Relaxed structures from a DFT study of these cases:
- an As dangling bond (backed by two Ga) with S in place of the As near the interface of Al2O3 on As-terminated GaAs(001)
- an As dangling bond (backed by two Ga) near the interface of Al2O3 on As-terminated GaAs(001)

They can include metastable forms and reference structures, such as a clean host or a free molecule. Learned potentials proposed many of the starting structures, and made any amorphous part.

A periodic cell (Al56As55Ga48H3O78S), relaxed in r2SCAN:
241
Lattice="11.3358 0 0 0 11.3358 0 -0.0883 -0.3394 31.3893" pbc="T T T"
As 9.628 3.469 0.055
As 3.632 3.523 0.276
As 1.121 6.53 0.272
As 7.537 7.307 0.315
As 0.874 0.408 0.381
H 0.058 5.474 0.523
As 10.329 10.028 0.56
As 4.859 10.157 0.741
As 6.57 0.593 0.917
Ga 8.58 5.286 1.408
Ga 11.167 2.531 1.637
Ga 2.71 5.278 1.698
Ga 5.386 2.682 1.758
Ga 0.043 8.073 1.817
Ga 5.902 8.186 1.887
Ga 2.761 11.028 1.891
Ga 8.582 10.95 2.086
As 7.077 3.98 3.008
As 4.241 6.748 3.055
As 9.845 6.687 3.126
As 1.323 3.862 3.164
As 4.131 1.175 3.288
As 9.943 1.17 3.303
As 1.448 9.493 3.253
As 7.151 9.548 3.458
Ga 5.658 5.34 4.505
Ga 8.418 2.586 4.586
Ga 11.278 5.309 4.57
Ga 2.876 8.085 4.626
Ga 0.015 10.981 4.641
Ga 2.723 2.556 4.692
Ga 8.559 8.054 4.725
Ga 5.614 11.052 4.671
As 7.059 1.135 6.035
As 9.86 3.941 6.037
As 4.236 3.965 6.005
As 1.402 6.7 6.008
As 4.222 9.577 6.042
As 1.383 1.069 6.086
As 7.037 6.696 6.051
As 9.955 9.554 6.062
Ga 5.632 2.544 7.446
Ga 5.656 8.174 7.449
Ga 8.497 11.005 7.423
Ga 11.276 2.497 7.453
Ga 2.82 5.338 7.461
Ga 8.463 5.322 7.489
Ga 0.033 8.138 7.464
Ga 2.817 10.993 7.489
As 7.086 9.593 8.848
As 4.243 1.106 8.867
As 9.886 1.073 8.874
As 1.384 3.91 8.855
As 7.046 3.919 8.9
As 9.909 6.748 8.868
As 4.227 6.777 8.869
As 1.414 9.559 8.896
Ga 2.806 2.513 10.287
Ga 8.467 2.486 10.295
Ga 11.303 5.313 10.293
Ga 5.645 5.381 10.291
Ga 2.837 8.172 10.333
Ga 8.496 8.172 10.281
Ga -0.029 10.971 10.285
Ga 5.694 11.04 10.269
As 1.397 1.057 11.669
As 7.092 1.086 11.748
As 9.856 3.913 11.708
As 4.226 3.97 11.681
As 1.393 6.724 11.705
As 7.088 6.768 11.72
As 4.299 9.623 11.682
As 9.88 9.575 11.724
Ga 11.255 2.428 13.057
Ga 5.685 2.603 13.082
Ga 11.282 8.108 13.111
Ga 5.73 8.252 13.124
Ga 2.887 11.041 13.086
Ga 2.805 5.334 13.157
Ga 8.449 5.321 13.183
Ga 8.502 10.989 13.2
As 1.351 3.797 14.439
As 1.42 9.582 14.382
As 4.255 1.246 14.464
As 4.288 6.851 14.493
As 9.902 1.085 14.596
As 9.871 6.717 14.59
As 7.014 3.939 14.656
As 7.074 9.619 14.682
Ga 5.7 -0.055 15.918
Ga 11.189 5.069 15.882
Ga 2.812 8.25 15.878
Ga 0.115 11 15.889
Ga 2.796 2.545 15.996
Ga 5.469 5.355 16.026
Ga 8.442 2.461 16.077
Ga 8.59 8.237 16.11
As 1.876 6.141 16.982
As 10.569 9.164 17.144
As 3.752 10.26 17.136
As 1.871 0.642 17.388
S 6.984 1.172 17.372
As 3.664 4.415 17.435
As 10.077 3.599 17.48
As 7.052 6.73 17.501
H 1.397 6.39 18.398
Al 8.681 5.232 18.58
Al 10.093 9.827 19.347
Al 4.281 10.265 19.484
O 9.703 6.138 19.698
Al 6.404 7.415 19.729
O 8.477 10.219 19.9
O 5.077 8.736 20.032
O 5.404 0.284 20.066
O 8.177 4.338 20.142
O 10.916 8.323 20.091
O 2.252 7.505 20.242
O 2.623 10.326 20.18
O 2.751 1.996 20.251
Al 7.311 0.066 20.364
Al 1.501 0.579 20.37
O 5.473 3.251 20.399
Al 1.218 9.087 20.397
O 0.099 10.657 20.373
O 8.231 1.584 20.53
Al 4.471 1.779 20.544
O 5.144 6.264 20.471
O 0.27 1.967 20.578
O 0.344 4.641 20.607
Al 3.952 7.556 20.723
Al 7.235 3.058 20.779
O 2.833 4.7 20.803
Al 1.532 5.929 20.768
O 7.734 7.798 20.831
Al 1.537 3.277 20.917
Al 9.873 4.765 20.91
Al 9.592 7.434 20.941
Al 4.586 4.695 21.117
Al 9.989 1.653 21.243
O 9.688 3.255 22.04
Al 7.845 9.124 22.053
O 7.261 10.833 22.127
O 9.712 6.048 22.18
O 9.589 8.909 22.199
O 1.096 9.088 22.18
O 1.778 0.623 22.258
O 4.42 1.663 22.318
Al 10.94 10.124 22.368
O 10.146 0.403 22.467
O 1.301 6.371 22.499
O 3.756 7.698 22.463
O 7.007 2.88 22.566
O 4.839 4.5 22.841
O 1.476 3.44 22.869
Al 3.401 0.372 22.998
Al 2.054 7.904 23.022
O 4.166 10.233 22.965
O 6.642 8.474 23.255
Al 4.899 8.777 23.324
Al 5.44 2.603 23.42
Al 8.566 3.044 23.391
Al 1.345 1.792 23.548
Al 1.295 5.052 23.684
Al 7.52 0.21 23.761
Al 9.521 5.918 23.904
O 8.642 1.533 24.218
O 11.211 10.339 24.181
O 6.017 0.915 24.354
O 8.478 4.484 24.359
Al 10.056 0.402 24.526
O 2.741 1.117 24.48
O 8.739 7.373 24.475
O -0.031 1.797 24.596
Al 4.581 5.029 24.581
O 11.089 5.353 24.644
O 2.747 5.59 24.575
O 8.652 10.39 24.563
O 2.038 8.456 24.685
O 4.947 3.295 24.939
Al 6.69 7.632 24.898
O 6.268 5.898 25.038
O 4.886 8.204 24.991
Al 9.099 8.866 25.359
Al 0.763 9.51 25.395
Al 7.493 4.852 25.835
Al 3.445 9 25.843
O 4.247 10.582 25.945
Al 5.61 0.351 25.992
Al 2.856 0.536 26.171
O 7.555 8.5 26.293
O 10.715 8.743 26.294
Al -0.015 1.977 26.377
Al 2.72 6.02 26.37
O 1.916 10.324 26.39
O 10.309 0.503 26.492
O 4.13 5.014 26.475
Al 10.816 5.103 26.479
O 8.978 5.594 26.605
Al 4.721 3.365 26.72
O 4.456 1.5 26.831
O 1.708 1.855 26.812
O 6.988 0.045 26.925
O 10.612 3.449 26.955
O 6.545 3.803 26.961
O 1.127 5.6 26.96
O 3.145 7.663 26.984
Al 7.707 8.381 28.02
Al 11.11 8.669 28.116
Al 10.33 0.303 28.266
O 3.752 3.134 28.42
Al 8.825 5.629 28.387
O 7.416 6.712 28.502
Al 6.938 0.116 28.644
Al 1.725 2.346 28.561
O 9.402 8.589 28.631
Al 4.439 1.375 28.743
O 11.203 1.757 28.724
Al 6.806 3.548 28.737
O 10.543 5.494 28.663
O 1.03 7.602 28.691
O 0.194 10.328 28.659
Al 2.953 7.687 28.776
O 8.477 3.994 28.873
Al 1.04 5.722 28.903
O 5.133 -0.263 28.982
O 6.229 1.907 28.991
O 8.803 0.001 29.105
O 2.658 0.872 29.063
Al 10.541 3.517 29.077
O 1.062 3.88 29.142
O 2.905 5.878 29.078
O 7.106 9.526 29.239
O 4.838 7.773 29.299
O 5.658 4.839 29.395
O 2.936 9.412 29.383
Al 3.899 4.47 29.634
Al 1.745 10.732 29.564
Al 4.752 9.532 29.745
Al 6.099 6.548 29.755
Al 8.802 9.725 29.97
H 6.857 0.413 30.848

A periodic cell (Al56As55Ga48H3O78S, charge +1, net moment 1 μB), relaxed in r2SCAN:
241
Lattice="11.3358 0 0 0 11.3358 0 -0.0883 -0.3394 31.3893" pbc="T T T"
As 9.621 3.467 0.054
As 3.629 3.52 0.278
As 1.115 6.528 0.274
As 7.537 7.311 0.318
As 0.869 0.408 0.385
H 0.051 5.473 0.525
As 10.326 10.028 0.564
As 4.854 10.159 0.744
As 6.565 0.592 0.922
Ga 8.576 5.286 1.404
Ga 11.161 2.528 1.633
Ga 2.704 5.276 1.697
Ga 5.381 2.681 1.76
Ga 0.037 8.073 1.817
Ga 5.896 8.185 1.885
Ga 2.755 11.027 1.892
Ga 8.575 10.948 2.086
As 7.072 3.979 3.009
As 4.235 6.747 3.053
As 9.84 6.685 3.127
As 1.316 3.859 3.161
As 4.125 1.173 3.29
As 9.937 1.169 3.302
As 1.44 9.491 3.255
As 7.143 9.546 3.458
Ga 5.65 5.337 4.499
Ga 8.411 2.582 4.58
Ga 11.271 5.305 4.564
Ga 2.869 8.081 4.62
Ga 0.004 10.979 4.636
Ga 2.713 2.554 4.687
Ga 8.55 8.052 4.72
Ga 5.606 11.048 4.667
As 7.051 1.131 6.033
As 9.852 3.937 6.034
As 4.226 3.963 6.002
As 1.394 6.695 6.005
As 7.027 6.693 6.049
As 4.214 9.573 6.04
As 1.373 1.067 6.083
As 9.94 9.555 6.059
Ga 5.621 2.539 7.433
Ga 11.266 2.494 7.445
Ga 0.02 8.135 7.445
Ga 5.644 8.168 7.442
Ga 8.483 11.003 7.421
Ga 2.81 5.332 7.456
Ga 8.452 5.316 7.477
Ga 2.807 10.988 7.477
As 4.233 1.102 8.859
As 9.875 1.074 8.876
As 1.374 3.903 8.856
As 7.034 3.913 8.892
As 9.897 6.746 8.855
As 4.216 6.772 8.869
As 1.399 9.555 8.883
As 7.069 9.588 8.85
Ga 2.8 2.502 10.276
Ga 8.454 2.49 10.286
Ga 11.29 5.317 10.274
Ga 5.636 5.37 10.279
Ga 2.811 8.166 10.313
Ga 8.482 8.161 10.264
Ga 5.672 11.033 10.261
Ga 11.298 10.966 10.269
As 1.389 1.044 11.664
As 7.079 1.081 11.738
As 9.837 3.935 11.703
As 4.213 3.964 11.678
As 1.377 6.719 11.704
As 7.079 6.756 11.715
As 4.255 9.621 11.675
As 9.869 9.565 11.709
Ga 11.254 2.449 13.009
Ga 5.675 2.594 13.065
Ga 2.791 5.329 13.146
Ga 11.256 8.101 13.094
Ga 5.686 8.232 13.075
Ga 2.86 11.032 13.103
Ga 8.433 5.325 13.199
Ga 8.494 10.977 13.17
As 1.339 3.793 14.427
As 1.404 9.519 14.416
As 9.902 1.103 14.536
As 4.249 1.238 14.459
As 4.283 6.833 14.488
As 9.889 6.72 14.628
As 7.021 9.606 14.616
As 7.005 3.918 14.653
Ga 0.192 11.09 15.811
Ga 5.692 -0.074 15.901
Ga 11.191 5.032 15.904
Ga 2.845 8.221 15.902
Ga 2.795 2.543 15.972
Ga 5.458 5.322 16.013
Ga 8.436 8.156 16.037
Ga 8.448 2.442 16.058
As 1.888 6.102 16.995
As 9.982 9.729 17.08
As 3.75 10.259 17.146
S 7.037 1.094 17.339
As 1.875 0.651 17.388
As 3.667 4.386 17.437
As 10.072 3.563 17.487
As 7.028 6.683 17.516
H 1.413 6.343 18.413
Al 8.69 5.204 18.593
Al 10.043 9.864 19.448
Al 4.27 10.271 19.504
O 9.731 6.117 19.686
Al 6.393 7.41 19.738
O 10.9 8.341 19.968
O 5.069 8.737 20.028
O 8.41 10.19 20.009
O 5.392 0.294 20.083
O 8.183 4.341 20.157
O 2.237 7.497 20.238
O 2.597 10.321 20.175
O 2.745 1.98 20.264
Al 7.272 0.088 20.436
Al 1.495 0.575 20.424
O 5.477 3.255 20.413
Al 1.204 9.08 20.397
O 0.082 10.662 20.39
O 8.225 1.587 20.542
O 5.134 6.265 20.468
Al 4.465 1.791 20.571
O 0.267 1.962 20.603
O 0.353 4.631 20.618
Al 3.941 7.558 20.723
Al 7.239 3.068 20.809
O 2.844 4.685 20.811
Al 1.547 5.911 20.788
O 7.746 7.771 20.81
Al 1.54 3.268 20.944
Al 9.885 4.76 20.927
Al 9.6 7.423 20.915
Al 4.594 4.699 21.141
Al 9.986 1.659 21.274
Al 7.857 9.149 21.997
O 9.685 3.259 22.058
O 9.611 8.91 22.145
O 9.73 6.059 22.174
O 1.067 9.06 22.172
O 7.245 10.854 22.176
O 1.78 0.613 22.287
O 4.416 1.681 22.339
Al 10.942 10.128 22.408
O 10.142 0.399 22.482
O 1.313 6.363 22.509
O 3.751 7.709 22.458
O 7.011 2.885 22.588
O 1.482 3.437 22.886
O 4.851 4.516 22.857
O 4.183 10.243 22.918
Al 3.415 0.378 23.026
Al 2.055 7.902 23.033
O 6.656 8.475 23.217
Al 4.913 8.79 23.306
Al 5.447 2.603 23.448
Al 8.57 3.05 23.421
Al 1.351 1.793 23.581
Al 1.304 5.052 23.708
Al 7.524 0.211 23.807
Al 9.53 5.929 23.905
O 8.648 1.537 24.245
O 11.221 10.342 24.2
O 6.015 0.928 24.374
O 8.484 4.501 24.365
O 2.75 1.119 24.5
O 8.752 7.391 24.462
Al 10.059 0.405 24.569
O -0.029 1.798 24.62
Al 4.591 5.043 24.599
O 11.094 5.363 24.649
O 2.755 5.603 24.588
O 8.668 10.391 24.582
O 2.049 8.48 24.684
Al 6.706 7.644 24.876
O 4.941 3.305 24.953
O 6.276 5.912 25.039
O 4.902 8.224 24.973
Al 9.108 8.865 25.379
Al 0.773 9.516 25.42
Al 7.498 4.871 25.848
Al 3.462 9.004 25.843
O 4.25 10.589 25.941
Al 5.608 0.36 26.013
Al 2.859 0.544 26.195
O 7.558 8.5 26.29
O 10.724 8.742 26.307
Al -0.015 1.984 26.41
Al 2.727 6.025 26.388
O 1.921 10.334 26.41
O 10.31 0.502 26.506
O 4.142 5.027 26.488
Al 10.818 5.117 26.492
O 8.982 5.616 26.61
Al 4.724 3.375 26.735
O 4.457 1.506 26.846
O 1.714 1.869 26.822
O 6.995 0.047 26.93
O 10.605 3.463 26.959
O 6.551 3.813 26.967
O 1.133 5.605 26.966
O 3.155 7.672 26.985
Al 7.7 8.386 28.021
Al 11.11 8.671 28.132
Al 10.329 0.303 28.282
O 3.751 3.143 28.43
Al 8.829 5.646 28.394
O 7.412 6.719 28.503
Al 1.734 2.359 28.572
O 9.397 8.592 28.633
Al 6.941 0.125 28.651
O 11.202 1.766 28.712
Al 6.813 3.557 28.744
O 10.546 5.508 28.664
O 1.037 7.609 28.698
O 0.194 10.331 28.671
Al 4.441 1.385 28.76
Al 2.958 7.696 28.781
O 8.484 4.007 28.876
Al 1.043 5.73 28.914
O 5.136 -0.254 28.986
O 6.234 1.916 28.996
O 8.801 0.003 29.117
O 2.659 0.88 29.071
Al 10.536 3.527 29.077
O 1.058 3.888 29.149
O 2.909 5.885 29.081
O 7.1 9.529 29.242
O 4.84 7.778 29.302
O 5.661 4.844 29.403
O 2.941 9.42 29.386
Al 3.902 4.479 29.644
Al 1.749 10.736 29.569
Al 4.759 9.538 29.747
Al 6.099 6.553 29.758
Al 8.794 9.722 29.978
H 6.852 0.418 30.854

A periodic cell (Al56As55Ga48H3O78S, charge +2), relaxed in r2SCAN:
241
Lattice="11.3358 0 0 0 11.3358 0 -0.0883 -0.3394 31.3893" pbc="T T T"
As 10.128 4.008 0.214
As 3.595 3.531 0.283
As 1.146 6.553 0.3
As 7.503 7.33 0.341
As 0.854 0.401 0.391
H 11.293 5.256 0.402
As 10.305 10.024 0.573
As 4.828 10.155 0.743
As 6.533 0.581 0.93
Ga 8.486 5.409 1.567
Ga 11.27 2.476 1.728
Ga 2.701 5.282 1.717
Ga 5.336 2.669 1.757
Ga 0.031 8.068 1.824
Ga 5.863 8.201 1.907
Ga 2.745 11.026 1.908
Ga 8.549 10.932 2.092
As 7.041 3.956 3.022
As 4.217 6.757 3.076
As 1.347 3.872 3.227
As 9.848 6.723 3.198
As 4.114 1.17 3.31
As 9.899 1.177 3.302
As 1.433 9.49 3.268
As 7.127 9.548 3.48
Ga 5.639 5.352 4.523
Ga 8.404 2.599 4.614
Ga 11.268 5.306 4.617
Ga 0.003 10.99 4.642
Ga 2.736 2.551 4.739
Ga 2.86 8.087 4.65
Ga 5.6 11.056 4.692
Ga 8.54 8.088 4.774
As 7.045 1.141 6.049
As 4.239 3.975 6.028
As 1.391 6.707 6.03
As 1.365 1.071 6.098
As 9.843 3.942 6.062
As 7.022 6.699 6.064
As 4.206 9.581 6.057
As 9.943 9.584 6.083
Ga 8.482 11.021 7.447
Ga 5.627 2.55 7.468
Ga 11.263 2.498 7.473
Ga 2.811 5.341 7.483
Ga 8.446 5.328 7.51
Ga 0.019 8.149 7.477
Ga 5.638 8.174 7.466
Ga 2.799 10.994 7.501
As 4.226 1.113 8.869
As 9.872 1.084 8.892
As 1.371 3.915 8.863
As 7.032 3.927 8.914
As 4.211 6.783 8.882
As 9.89 6.759 8.872
As 1.398 9.565 8.904
As 7.067 9.6 8.852
Ga 2.795 2.517 10.295
Ga 8.457 2.498 10.31
Ga 11.293 5.325 10.3
Ga 5.632 5.384 10.306
Ga 2.817 8.18 10.343
Ga 8.477 8.178 10.287
Ga 5.674 11.044 10.272
Ga 11.294 10.977 10.293
As 1.384 1.064 11.667
As 7.071 1.096 11.742
As 9.837 3.933 11.713
As 4.206 3.978 11.686
As 1.377 6.733 11.71
As 7.069 6.778 11.721
As 4.272 9.637 11.678
As 9.865 9.579 11.72
Ga 11.25 2.444 13.047
Ga 5.673 2.609 13.085
Ga 11.259 8.116 13.116
Ga 5.7 8.261 13.114
Ga 2.871 11.052 13.093
Ga 2.79 5.345 13.166
Ga 8.431 5.338 13.194
Ga 8.488 10.992 13.189
As 1.337 3.806 14.433
As 1.412 9.574 14.379
As 4.234 1.26 14.46
As 4.275 6.86 14.49
As 9.885 1.098 14.567
As 9.862 6.731 14.603
As 6.999 3.947 14.65
As 7.04 9.635 14.651
Ga 5.684 -0.045 15.911
Ga 11.176 5.067 15.885
Ga 2.811 8.255 15.883
Ga 0.141 11.046 15.852
Ga 2.782 2.559 15.996
Ga 5.454 5.357 16.024
Ga 8.433 2.46 16.069
Ga 8.517 8.23 16.093
As 1.862 6.145 16.974
As 10.391 9.336 17.111
As 3.743 10.271 17.13
S 6.977 1.174 17.348
As 1.861 0.651 17.384
As 3.649 4.426 17.436
As 10.074 3.585 17.468
As 7.038 6.717 17.494
H 1.374 6.403 18.384
Al 8.678 5.219 18.568
Al 10.07 9.834 19.383
Al 4.275 10.259 19.483
O 9.709 6.124 19.674
Al 6.397 7.406 19.725
O 8.446 10.192 19.946
O 10.909 8.321 20.045
O 5.071 8.728 20.02
O 5.399 0.277 20.064
O 8.179 4.328 20.126
O 2.748 1.98 20.243
O 2.246 7.495 20.229
O 2.609 10.317 20.166
Al 7.292 0.063 20.39
Al 1.498 0.568 20.383
O 5.471 3.242 20.391
Al 1.212 9.075 20.389
O 0.087 10.651 20.381
O 8.228 1.573 20.523
Al 4.467 1.774 20.543
O 5.141 6.255 20.461
O 0.268 1.955 20.577
O 0.347 4.63 20.592
Al 3.948 7.546 20.712
Al 7.235 3.051 20.77
O 2.835 4.688 20.793
Al 1.535 5.917 20.759
O 7.735 7.776 20.815
Al 1.537 3.267 20.904
Al 9.876 4.753 20.892
Al 9.592 7.421 20.916
Al 4.588 4.686 21.111
Al 9.987 1.645 21.242
O 9.687 3.249 22.03
Al 7.85 9.127 22.016
O 7.248 10.832 22.142
O 9.717 6.042 22.154
O 9.595 8.898 22.178
O 1.089 9.073 22.171
O 1.781 0.607 22.26
O 4.418 1.658 22.317
Al 10.94 10.114 22.368
O 10.144 0.394 22.47
O 1.306 6.364 22.487
O 3.759 7.69 22.453
O 7.007 2.874 22.557
O 4.838 4.487 22.835
O 1.48 3.43 22.857
Al 3.407 0.366 23.002
Al 2.059 7.898 23.013
O 4.161 10.222 22.971
O 6.653 8.465 23.237
Al 4.908 8.769 23.309
Al 5.442 2.601 23.413
Al 8.564 3.037 23.381
Al 1.349 1.786 23.537
Al 1.304 5.042 23.662
Al 7.516 0.202 23.77
Al 9.519 5.914 23.872
O 8.64 1.529 24.219
O 11.211 10.329 24.18
O 8.484 4.481 24.348
O 6.012 0.911 24.356
Al 10.053 0.395 24.507
O 2.741 1.116 24.482
O 8.748 7.36 24.474
O -0.03 1.792 24.584
Al 4.587 5.024 24.569
O 11.088 5.342 24.618
O 2.752 5.581 24.563
O 8.655 10.386 24.569
O 2.043 8.446 24.681
O 4.975 3.298 24.941
Al 6.698 7.628 24.883
O 6.267 5.894 25.031
O 4.894 8.201 24.981
Al 9.104 8.858 25.354
Al 0.768 9.499 25.389
Al 7.491 4.847 25.816
Al 3.455 8.99 25.832
Al 5.609 0.345 25.989
O 4.244 10.576 25.955
Al 2.853 0.521 26.166
Al 2.721 6.022 26.345
O 7.563 8.481 26.295
O 10.72 8.735 26.295
Al -0.007 1.967 26.351
Al 10.815 5.106 26.428
O 1.909 10.316 26.393
O 10.309 0.512 26.499
O 4.122 5.005 26.478
O 8.978 5.563 26.613
Al 4.728 3.363 26.714
O 4.459 1.499 26.836
O 1.701 1.837 26.825
O 6.987 0.039 26.924
O 1.119 5.61 26.939
O 10.635 3.452 26.951
O 6.56 3.809 26.972
O 3.148 7.657 26.983
Al 7.716 8.364 28.02
Al 11.115 8.672 28.109
Al 10.326 0.311 28.267
O 3.75 3.124 28.432
Al 8.827 5.599 28.39
O 7.435 6.695 28.531
Al 6.937 0.104 28.639
Al 1.745 2.346 28.563
O 9.41 8.591 28.635
Al 4.445 1.368 28.738
Al 6.821 3.534 28.732
O 10.543 5.483 28.67
O 1.027 7.596 28.697
O 0.19 10.333 28.669
O 11.176 1.77 28.763
Al 2.953 7.682 28.775
Al 10.559 3.528 28.939
O 8.517 3.942 28.915
Al 1.043 5.72 28.859
O 5.137 -0.27 28.989
O 6.239 1.899 29.005
O 8.8 0.016 29.123
O 2.66 0.871 29.082
O 1.066 3.884 29.111
O 2.898 5.874 29.094
O 7.114 9.516 29.24
O 4.843 7.764 29.305
O 5.671 4.822 29.411
O 2.934 9.406 29.387
Al 3.901 4.466 29.634
Al 1.747 10.728 29.554
Al 4.75 9.524 29.741
Al 6.098 6.537 29.76
Al 8.807 9.728 29.958
H 6.822 0.397 30.861

A periodic cell (Al56As55Ga48H3O78S), relaxed in r2SCAN:
241
Lattice="11.3358 0 0 0 11.3358 0 -0.0883 -0.3394 31.3893" pbc="T T T"
As 9.624 3.48 0.056
As 3.629 3.536 0.275
As 1.117 6.543 0.269
As 7.533 7.317 0.317
As 0.867 0.412 0.379
H 0.051 5.488 0.513
As 10.321 10.034 0.561
As 4.849 10.165 0.74
As 6.559 0.6 0.917
Ga 8.573 5.296 1.41
Ga 11.158 2.537 1.639
Ga 2.7 5.288 1.697
Ga 5.376 2.691 1.761
Ga 0.034 8.081 1.818
Ga 5.891 8.194 1.885
Ga 2.749 11.034 1.893
Ga 8.569 10.956 2.084
As 7.065 3.991 3.01
As 9.835 6.698 3.13
As 4.228 6.759 3.056
As 1.312 3.872 3.163
As 4.117 1.183 3.289
As 9.928 1.179 3.303
As 1.433 9.502 3.258
As 7.136 9.557 3.458
Ga 5.642 5.35 4.507
Ga 8.403 2.594 4.587
Ga 11.265 5.317 4.572
Ga 2.861 8.093 4.628
Ga -0.005 10.992 4.644
Ga 2.706 2.564 4.693
Ga 8.542 8.065 4.726
Ga 5.598 11.06 4.673
As 7.038 1.148 6.037
As 4.216 3.977 6.006
As 9.842 3.95 6.039
As 1.384 6.71 6.011
As 4.204 9.588 6.045
As 1.363 1.08 6.088
As 7.018 6.708 6.054
As 9.927 9.572 6.066
Ga 5.61 2.556 7.448
Ga 8.468 11.021 7.435
Ga 11.254 2.506 7.459
Ga 2.8 5.346 7.467
Ga 8.442 5.332 7.489
Ga 0.007 8.152 7.455
Ga 5.634 8.184 7.455
Ga 2.796 11.003 7.49
As 4.219 1.118 8.868
As 9.858 1.093 8.887
As 1.361 3.919 8.863
As 7.021 3.933 8.902
As 4.204 6.788 8.877
As 9.883 6.767 8.862
As 1.383 9.571 8.89
As 7.053 9.608 8.861
Ga 2.782 2.515 10.293
Ga 8.439 2.512 10.31
Ga 11.278 5.338 10.284
Ga 5.627 5.394 10.299
Ga 2.796 8.181 10.327
Ga 8.471 8.186 10.283
Ga 11.277 10.979 10.286
Ga 5.653 11.051 10.285
As 1.357 1.066 11.673
As 4.199 3.981 11.682
As 9.82 3.973 11.709
As 1.363 6.734 11.714
As 7.059 6.796 11.729
As 4.223 9.643 11.688
As 9.855 9.581 11.732
As 7.067 1.095 11.751
Ga 11.214 2.47 13.024
Ga 5.656 2.611 13.078
Ga 11.246 8.111 13.122
Ga 5.671 8.281 13.103
Ga 2.805 11.038 13.123
Ga 2.779 5.342 13.163
Ga 8.426 5.378 13.22
Ga 8.48 11.001 13.209
As 4.215 1.24 14.446
As 1.329 3.796 14.433
As 4.276 6.846 14.497
As 1.368 9.529 14.462
As 9.918 1.106 14.558
As 7.006 3.944 14.638
As 9.879 6.757 14.669
As 7.023 9.611 14.652
Ga 5.678 -0.038 15.896
Ga 11.183 5.042 15.905
Ga 2.831 8.222 15.914
Ga 0.1 10.993 15.927
Ga 2.78 2.533 15.986
Ga 5.471 5.335 16.016
Ga 8.418 2.441 16.052
Ga 8.534 8.267 16.14
As 1.889 6.093 17.004
As 3.745 10.264 17.141
As 9.569 10.181 17.173
S 6.808 1.334 17.337
As 1.858 0.638 17.404
As 3.681 4.377 17.431
As 10.062 3.556 17.474
As 7.051 6.7 17.502
H 1.406 6.314 18.426
Al 8.69 5.199 18.579
Al 10.033 9.819 19.423
Al 4.278 10.244 19.488
O 9.748 6.088 19.679
Al 6.417 7.374 19.729
O 10.91 8.309 19.968
O 5.089 8.717 20.027
O 5.396 0.265 20.09
O 8.191 4.319 20.148
O 8.389 10.108 20.15
O 2.254 7.478 20.232
O 2.606 10.293 20.169
O 2.756 1.964 20.257
Al 1.499 0.55 20.381
O 5.486 3.231 20.405
Al 1.209 9.056 20.387
O 0.077 10.631 20.413
Al 7.262 0.068 20.463
O 8.234 1.555 20.524
O 5.145 6.24 20.458
Al 4.473 1.77 20.555
O 0.276 1.939 20.588
O 0.368 4.605 20.608
Al 3.959 7.536 20.708
Al 7.248 3.041 20.784
O 2.855 4.664 20.801
Al 1.558 5.891 20.766
O 7.766 7.706 20.812
Al 1.552 3.245 20.925
Al 9.898 4.727 20.904
Al 9.616 7.387 20.916
Al 4.604 4.677 21.124
Al 9.996 1.627 21.255
Al 7.894 9.171 21.909
O 9.697 3.228 22.041
O 9.755 6.019 22.165
O 9.633 8.872 22.164
O 1.089 9.038 22.165
O 7.225 10.863 22.204
O 1.788 0.596 22.267
O 4.427 1.659 22.329
O 3.778 7.689 22.446
Al 10.958 10.108 22.378
O 10.143 0.381 22.481
O 1.333 6.344 22.493
O 7.021 2.863 22.571
O 4.861 4.495 22.844
O 1.495 3.419 22.873
O 4.176 10.22 22.943
Al 3.417 0.36 23.008
Al 2.082 7.884 23.015
O 6.69 8.472 23.181
Al 4.949 8.776 23.277
Al 5.456 2.588 23.434
Al 8.579 3.027 23.401
Al 1.36 1.774 23.555
Al 1.319 5.034 23.686
Al 7.529 0.198 23.822
Al 9.546 5.904 23.889
O 8.657 1.527 24.247
O 11.239 10.329 24.18
O 6.022 0.924 24.382
O 8.5 4.477 24.353
Al 10.073 0.389 24.537
O 2.755 1.104 24.487
O 8.764 7.36 24.458
O -0.018 1.786 24.598
Al 4.606 5.03 24.58
O 11.111 5.342 24.638
O 2.767 5.584 24.576
O 8.688 10.386 24.59
O 2.071 8.458 24.671
Al 6.743 7.629 24.835
O 4.952 3.294 24.942
O 4.934 8.211 24.949
O 6.293 5.898 25.018
Al 9.128 8.848 25.353
Al 0.792 9.499 25.394
Al 7.511 4.855 25.828
Al 3.492 8.981 25.813
O 4.257 10.573 25.948
Al 5.611 0.349 26.01
Al 2.861 0.526 26.181
O 7.578 8.486 26.27
O 10.742 8.726 26.286
Al -0.004 1.975 26.378
Al 2.739 6.014 26.37
O 1.92 10.325 26.397
O 10.325 0.501 26.5
O 4.155 5.019 26.478
Al 10.833 5.101 26.474
O 8.997 5.595 26.6
Al 4.734 3.366 26.722
O 4.46 1.497 26.839
O 1.717 1.854 26.818
O 6.998 0.037 26.926
O 10.627 3.449 26.954
O 6.562 3.805 26.956
O 1.144 5.597 26.956
O 3.175 7.661 26.968
Al 7.717 8.383 27.999
Al 11.126 8.671 28.108
Al 10.341 0.306 28.273
O 3.768 3.139 28.422
Al 8.841 5.635 28.38
O 7.431 6.717 28.497
Al 6.95 0.117 28.645
Al 1.728 2.346 28.567
O 9.414 8.592 28.616
Al 4.448 1.381 28.749
O 11.21 1.761 28.735
Al 6.821 3.552 28.732
O 10.556 5.499 28.662
O 1.049 7.605 28.678
O 0.202 10.328 28.664
Al 2.969 7.692 28.763
O 8.493 3.999 28.868
Al 1.053 5.726 28.899
O 5.145 -0.258 28.985
O 6.243 1.911 28.987
O 8.811 0.003 29.108
O 2.666 0.877 29.072
Al 10.549 3.523 29.08
O 1.072 3.885 29.144
O 2.918 5.883 29.073
O 7.116 9.524 29.226
O 4.85 7.778 29.292
O 5.673 4.844 29.393
O 2.946 9.415 29.377
Al 3.913 4.477 29.633
Al 1.754 10.733 29.565
Al 6.112 6.555 29.747
Al 4.76 9.535 29.743
Al 8.809 9.719 29.96
H 6.85 0.42 30.849
